DFT results

BaSrLaHfO6 [Cm] by LDA (remark: doubtful: it includes the strain energy of another functional's geometry) -> mixing energy relative to Ba2LaHfO6 and Sr2LaHfO6 in the C2/m structure 3.700 meV atom⁻¹